Simulation summary

Calculations on a Ga atom (bonded to 5 O; to 6 O without the defect; 2.33 Å from the defect) at an O vacancy holding one H (charge -1; as H on metal; the missing O was bonded to 2 In, 1 Ga and 1 Zn; nearest metals In at 1.3 Å, In at 2.1 Å, Ga at 2.3 Å, Zn at 2.7 Å and Ga at 3.4 Å) in a-InGaZnO$_{4}$ (cooling rate 3 K/ps) with LAK on r2SCAN geometries (remark: such values missed their lab check; a learned potential made the glass; metals trap two of the electrons, and in HSE06 such forms are almost never as stable as charge +1) yield a gallium-71 quadrupolar coupling C_Q of -11.2 MHz.